First-principles data

crystal & case & method & remark & result \\
\hline
Ge(001)-(2×1):H surface, apart from the reacting sites & reaction SiF4(g) → SiF3* + F* (dissociative adsorption) at the two atoms of one dimer (bare Ge and bare Ge), slab model with a 2.56 nm² lateral cell & r²SCAN+rVV10 & not checked against measurements & E_ads before reaction (negative = bound) -0.30 eV; reaction energy ΔE, separated reactants → product -0.64 eV \\
SiO2(101) (α-cristobalite, 4.9 single silanols/nm²) & reaction Si-O-H* + InMe3 → Si-O-InMe2* + CH4 (next cycle's ligand exchange; following O-H* + SiCl4 → O-SiCl3* + HCl and then O-SiCl3* + H2O → O-SiCl2(OH)* + HCl and then O-SiCl2(OH)* + H2O → O-SiCl(OH)2* + HCl and then O-SiCl(OH)2* + H2O → O-Si(OH)3* + HCl; the grafted Si is bonded to one O of the surface), simulation box cross-sectional area: 1.63 nm2 & RPBE//r²SCAN+rVV10 & not checked against measurements & adsorption energy E_ads of the reactant (negative = exothermic) 0.07 eV; E_rxn (non-interacting reactants to non-interacting products) -0.78 eV; ΔE_rxn (separated reactants → separated products, best site found) -1.15 eV; net energy change for adsorption plus surface reaction, starting from separated reactants and excluding product desorption -0.77 eV; energy required to desorb the gaseous product -0.01 eV \\
H-terminated Si(111) & reaction GeH3SiH3(g) + H* → SiH3* + GeH4(g) (exchange with a surface group; the molecule's Si atom gives one of its own H atoms to the leaving group, and takes the surface's) at a surface Si atom, simulation box cross-sectional area: 1.15 nm2 & rev-vdW-DF2//r²SCAN+rVV10 & not checked against measurements & adsorption energy E_ads of the reactant (negative = exothermic) -0.24 eV; E_rxn (non-interacting reactants to non-interacting products) -0.22 eV; net energy change for adsorption plus surface reaction, starting from separated reactants and excluding product desorption -0.39 eV; energy required to desorb the gaseous product 0.17 eV \\
amorphous HfO2 with 6.7×10¹⁴ F atoms/cm² & etch step *HfF5 + HF(g) → *HfF5-F + H (on 1 O) (HF splitting its H-F bond), at a site where one Hf atom starts bonded to F at 1.89, F at 2.06, F at 2.09, F at 2.15, F at 2.16, O at 1.96 Å, 1.19 nm² cell & r²SCAN+rVV10 & not checked against measurements; one patch of a glass that a learned potential made; one site of one small amorphous model; the surface is metastable, as it has a lower form & E_ads before reaction (negative = bound) -0.56 eV; ΔE_rxn (separated reactants → product) -0.58 eV \\
amorphous Si3N4 with F and NH surface densities of 4.3 and 4.3 nm⁻², respectively & etch step H(g) → H (on the site's neighbour N), with none of the surface's bonds parted (the first reaction of H• near the Si-N back bond (to *NH) of (*N)2(*NH)SiF), near the site: one N that starts bonded to H at 1.01, Si at 1.69 and Si at 1.71 Å, 1.16 nm² cell & HSE06-D3(BJ)//r²SCAN+rVV10 with a CCSD(T) cluster correction & not checked against measurements; one patch of a glass that a learned potential made; one site of one small amorphous model; the surface is metastable, as it has a lower form & adsorption energy E_ads before reaction (negative = exothermic) -0.01 eV \\
fluorinated β-Ga2O3(010), with 11.6 F per nm² & ligand transfer F* + SiH2Cl2 → Cl* + SiH2FCl, which hands Cl to a top Ga atom (originally bonded to 3 F and 2 O), 1.37 nm² cell & ωB97M-V//r²SCAN+rVV10 & not checked against measurements; the surface is metastable, as it has a lower form & E_ads before reaction (negative = bound) -0.82 eV; energy change from the separated reactants to the products as adsorbed, desorption not included -0.96 eV \\
ZrF4(-111) in the β phase & ligand transfer F* + SnCl4 → Cl* + SnFCl3, which hands Cl to a top Zr atom (originally bonded to 6 F), periodic surface cell, 1.80 nm² in area & RPBE//r²SCAN+rVV10 & not checked against measurements & E_ads before reaction (negative = bound) 0.33 eV; energy of the separated products relative to the separated reactants 0.64 eV; energy change from the separated reactants to the products as adsorbed, desorption not included 1.47 eV; energy change on desorption of the gaseous product -0.82 eV \\